Computed values

compound	symmetry	case	functional	remark	result
BaGeAs₂O₈	C2/m	-3% (001) biaxial strain	DFT (r2SCAN)	-	static dielectric constant 9
In4PSb3	R3m	-4.5% biaxial strain in the (0001) plane	DFT (PBEsol)	-	atomic volume 30 A^3/atom
Hf2ZrRh	P4/mmm	-1.6% uniaxial strain along [110]	DFT (PBEsol)	-	density of states N(E) averaged over approximately E_F ± 0.2 eV 0.890 states/eV per atom; mean Fermi velocity ⟨v_F⟩ 3.570 10⁵ m/s; strain energy 2.181 meV/atom; longitudinal stress in uniaxial tension (+) or compression (−) -2.199 GPa
Ca₄PbTe₅	I4/mmm	-	hybrid DFT (HSE06)	-	calculated direct band gap 1.720 eV
Ru₄S₃OCl₄	P3m1	-	BEEF-vdW	doubtful: it relaxed to a cell whose proportions differ from the given one's by over 8%	net magnetic moment μ 0.2 μB per atom
Al₅N₂P₂As	R3m	-	HSE03	-	atomic volume 17 A^3/atom
BaPdLi₂	R3̄m	-	hybrid DFT (HSE06)	-	E_form -0.3 eV per atom
Ca3CdO4	Pm-3m	-	hybrid DFT (HSE06)	-	calculated bandgap 2.6 eV
LuMo₅	P4/mmm	under uniaxial strain of +1% in the [100] direction	TM	-	atomic volume 17 A^3/atom
In3P2Sb	I-4m2	-	PET-OMAD-S (machine-learned potential)	-	atomic volume 28 A^3/atom
HfScTa₂Ga₂	Imma	-	hybrid DFT (HSE06)	-	calculated bandgap 0.0 eV
Cu₃In₄	Cmmm	-	TPSS	-	density of states N(E) averaged over approximately E_F ± 0.2 eV 0.320 states/eV per atom